Simulation summary

Crystal & Symmetry & Functional & Eg^dir − Eg (DD-r2SCANH) [eV] \\
\hline
As2S3 & C2/c & DD-r²SCANH with spin-orbit coupling & 0.19 \\
GaLiP₂S₆ & No. 146 & DD-r²SCANH with spin-orbit coupling & 0.18 \\